DFT results

ωB97X-D3(BJ) predicts that the abstraction reaction In(CH3)3 + O → In(CH2)(CH3)2 + OH in the gas phase has a d(C-H) for the reacting bond of reactant 1 of 1.10 Å, a MBO of the reacting C–H bond in reactant 1 of 0.95, a Hirshfeld stockholder charge of the first reactant's indium atom of 0.60 e and a q(C) at the reaction center of reactant 1 (Hirshfeld) of -0.31 e. ωB97X-D3(BJ) gives the transition state of the gas-phase abstraction Al(CH3CH(CH3)O)(CH3)2 + Br → Al(CH3CH(CH3)O)(CH2)(CH3) + HBr (doublet pathway) a distance between the C and H atoms of the bond being broken of 2.17 Å, a MBO of the breaking C–H bond of 0.08, a forming Br–H bond length of 1.44 Å and a Mayer bond order of the developing bromine–hydrogen bond of 0.88. ωB97X-D3(BJ) predicts that the transition state of the gas-phase abstraction MoH2(EtCp)2 + CH3 → MoH2(cyclo[C(CHCH3)CHCHCHCH])(EtCp) + CH4 (doublet pathway) has a distance between the C and H atoms of the bond being broken of 1.29 Å, a MBO of the breaking C–H bond of 0.53, a forming C–H bond length of 1.40 Å and a Mayer bond order of the developing carbon–hydrogen bond of 0.51. ωB97X-D3(BJ) predicts that the gas-phase abstraction Mo(PhMe)2 + H → Mo(cyclo[C(CH2)CHCHCHCHCH])(PhMe) + H2 has a d(C-H) for the reacting bond of reactant 1 of 1.10 Å, a MBO of the reacting C–H bond in reactant 1 of 0.96, a Hirshfeld stockholder charge of the first reactant's molybdenum atom of 0.24 e and a q(C) at the reaction center of reactant 1 (Hirshfeld) of -0.11 e.